Calculated properties

| crystal | symmetry | theory | theoretical band-gap energy [eV] |
|---|---|---|---|
| BaSrNI | R3m | WC | 1.48 |